Computed values

1. hydrogen interstitial (H_i) in low-density amorphous InGaZnO4, density 5.24 g/cc, defect charge +1, hydroxyl bridging Ga and In via its O, with bonds of 1.94 and 2.31 Å respectively, H to next O 2.22 Å: DFT (r2SCAN) (remark: a learned potential made the glass; this method's wavenumbers just missed their lab check) harmonic O–H bond-stretching wavenumber 3714 cm^-1, interatomic distance of the O–H bond 0.968 Å, Bader charge of H 0.59 e
2. H interstitial in amorphous In-W-O (In:W = 14:1), q = +1, hydroxyl site: O coordinated by In (2.15 Å), In (2.24 Å), In (2.31 Å), next O 1.49 Å away from H: DFT (r2SCAN) (remark: a learned potential made the glass; this method's wavenumbers just missed their lab check) harmonic O–H bond-stretching wavenumber 2592 cm^-1, interatomic distance of the O–H bond 1.020 Å, Bader charge of H 0.61 e
3. interstitial H in amorphous In-Al-Zn oxide (In:Al:Zn = 3:1:2), charge +1, as a hydroxyl whose O is bonded to In at 2.25 Å, In at 2.26 Å, In at 2.42 Å, with the next O 1.96 Å from H: DFT (r2SCAN) (remark: a learned potential made the glass; this method's wavenumbers just missed their lab check) harmonic O–H bond-stretching wavenumber 3386 cm^-1, interatomic distance of the O–H bond 0.984 Å, Bader charge of H 0.60 e
4. interstitial hydrogen in amorphous indium magnesium zinc oxide (In:Mg:Zn = 3:1:2), charge state -1, hydroxyl group, bonds O–Zn 2.10 Å, O–Mg 2.18 Å, O–In 2.34 Å, nearest H···O contact 1.93 Å: DFT (r2SCAN) (remark: a learned potential made the glass; this method's wavenumbers just missed their lab check) harmonic O–H bond-stretching wavenumber 3679 cm^-1, interatomic distance of the O–H bond 0.964 Å, Bader charge of H 0.55 e
5. interstitial H in amorphous SnO2, charge -1, as a hydroxyl whose O is bonded to Sn at 1.96 Å, with the next O 1.84 Å from H: DFT (r2SCAN) (remark: a learned potential made the glass; this method's wavenumbers just missed their lab check) harmonic O–H bond-stretching wavenumber 3480 cm^-1, interatomic distance of the O–H bond 0.976 Å, Bader charge of H 0.60 e
6. interstitial hydrogen in amorphous indium tin zinc oxide (In:Sn:Zn = 1:1:1), q = -1, hydroxyl, d(O–Zn) = 2.03, 2.18 Å, d(O–Sn) = 2.10 Å, d(H···O) = 1.57 Å to the next O: DFT (r2SCAN) (remark: a learned potential made the glass; this method's wavenumbers just missed their lab check) harmonic O–H bond-stretching wavenumber 2849 cm^-1, interatomic distance of the O–H bond 1.008 Å, Bader charge of H 0.62 e
7. interstitial H in amorphous In-Mg oxide (In:Mg = 5:1), charge -1, as a hydroxyl whose O is bonded to In at 2.21 Å, In at 2.29 Å, In at 2.50 Å, with the next O 2.2 Å from H: DFT (r2SCAN) (remark: a learned potential made the glass; this method's wavenumbers just missed their lab check) harmonic O–H bond-stretching wavenumber 3662 cm^-1, interatomic distance of the O–H bond 0.969 Å, Bader charge of H 0.56 e
8. interstitial H in amorphous In-Si-Zn oxide (In:Si:Zn = 3:1:2), charge -1, as a hydroxyl whose O is bonded to Zn at 2.01 Å, In at 2.18 Å, Zn at 2.21 Å, with the next O 1.53 Å from H: DFT (r2SCAN) (remark: a learned potential made the glass; this method's wavenumbers just missed their lab check) harmonic O–H bond-stretching wavenumber 2593 cm^-1, interatomic distance of the O–H bond 1.023 Å, Bader charge of H 0.62 e